formula	symmetry	case	method	remark	result
zinc blende Ge0.5Si0.5	-	substitutional Mg impurity at the Si site, 1×10²⁰ neutral defects per cm³, each with 2 unpaired electrons, host modeled as ordered	HSE06 (partly with r2SCAN force constants) + T-matrix and Boltzmann transport	the same calculation in r2SCAN missed its lab check; leaves out scattering by the defect's spin or reorientation; the change in the bonds probably reaches beyond the atoms calculated; rough, as its electronic state depends on the k-points; the real, disordered material conducts heat much less well	mean phonon-defect scattering rate from the mass change alone (0.5 THz) 2.5e-05 ns⁻¹; mean phonon-defect scattering rate from the mass change alone (1 THz) 0.00043 ns⁻¹; mean phonon-defect scattering rate from the mass change alone (1.5 THz) 0.0024 ns⁻¹; mean phonon-defect scattering rate from the mass change alone (2 THz) 0.0097 ns⁻¹; mean phonon-defect scattering rate from the mass change alone (3 THz) 0.12 ns⁻¹; mean phonon-defect scattering rate from the mass change alone (4 THz) 0.15 ns⁻¹
4H-SiC	-	missing Si atom next to a substitutional vanadium impurity at the Si site, most stable configuration of each charge state	HSE	the spin is unsure; not checked against measurements	relaxation volume (charge -2, Fermi level at the valence band top) 4.6 Å³; relaxation volume (charge -2, Fermi level at the conduction band bottom) 3.9 Å³; slope of the formation energy with tensile biaxial strain in the (001) plane (charge -2, Fermi level at the valence band top) -139 meV/%; slope of the formation energy with tensile strain under uniaxial stress along [100] (charge -2, Fermi level at the valence band top, minimum over orientations) -76 meV/%; slope of the formation energy with tensile strain under uniaxial stress along [100] (charge -2, Fermi level at the valence band top, maximum over orientations) -30 meV/%
reaction ZrCp2* → Zr(cyclo[CCHCHCHCH])(Cp)* + H* on Al-terminated D023-ZrAl3(110)	-	-	rev-vdW-DF2	this method missed its lab check	activation barrier from the adsorbed reactant 0.91 eV
CaO in the rock-salt structure with Mg occupying 1 of the 16 Ca sites in the cell	-	at equilibrium lattice parameters	r2SCAN+rVV10	not checked against measurements	energy relative to 0.937 rock-salt CaO + 0.063 rock-salt MgO 48.9 meV per formula unit
CH3CH2OH* → CH3CHOH* + H* on Ru(0001) precovered with 1.3 dmbd nm⁻²	-	1.59 nm² cell, dmbd: 2,3-dimethylbutadiene	harmonic transition-state theory on r2SCAN+rVV10//rev-vdW-DF2	the same calculation in rev-vdW-DF2 missed its lab check on clean surfaces' barriers	log10 of the forward rate constant in s⁻¹ (200 °C) 5.7; log10 of the forward rate constant in s⁻¹ (300 °C) 6.9; log10 of the forward rate constant in s⁻¹ (400 °C) 7.7; log10 of the backward rate constant in s⁻¹ (300 °C, per site at unit coverages) 4.5
Si(CH3)3(N(C(CH3)(NCH3))(CH3)) on Ni(111)	-	-	optB88-vdW//rev-vdW-DF2	the same calculation in rev-vdW-DF2 missed its lab check	adsorption energy (negative if bound) -1.55 eV; formation energy (against CH4(g), NH3(g), SiH4(g) and H2(g)) 3.27 eV
unfunctionalized (0001) face of hexagonal La2O3	-	surface O atom (bonded to 4 La; 1.1 Å below the adsorbate-free surface's top heavy atom) beside reacted SiHCl3 (split into Cl2HSi (on La and O) and Cl (on La)), surface coverage 0.83 nm⁻²	r2SCAN on r2SCAN+rVV10 geometries	other products may be lower	Bader charge of O (ground state) -1.35 e
Os2Al3	I4/mmm	free-standing 2.2 nm thick (110) film, 10-layer slab at 300 K, current in the [1-1-1] direction	PBEsol + non-self-consistent spin-orbit coupling on rescaled r2SCAN geometries	not checked against measurements	ballistic conductance per width 6.73 G₀/nm; ballistic conductance per cross-sectional area 0.238 ×10¹⁵ S/m²; ratio to the bulk's ballistic conductance per area 0.823; ratio to the bulk's conductivity (at the same constant relaxation time) 0.444